Crystal  Symmetry  System  Method  Remark  Result
Y3GaN  R-3m  Si substituting for Ga, 1 in 7  DFT-LDA  -  DOS within ~0.4 eV of EF 0.389 states/eV per atom
trigonal CoSi4  P3_121  neutral vacant Si site (site 3 of 3), 30-atom cell  HSE  doubtful: the average over energy may be far from the value at the Fermi level itself, and can even change the other way  DOS within ~0.4 eV of EF 0.191 states/eV per atom
IrPt4Ni5  P4/mmm  -  DFT-LDA  -  DOS within ~0.4 eV of EF 1.557 states/eV per atom; spin polarisation in the vicinity of the Fermi level -15.19 %; maximum atom-resolved spin moment 0.569 Bohr magnetons
Ba4Se2IBr  P2/m  -  r²SCAN  -  DOS within ~0.4 eV of EF 0.447 states/eV per atom